Simulation summary

1. Cd3ZnS2Se2 [No. 38], (0 1 0) surface, 10.5-Å-thick slab: hybrid DFT (HSE06) computed E_gap 2.0 eV
2. CsHSe [No. 160]: DFT (r2SCAN) incompressibility 10 GPa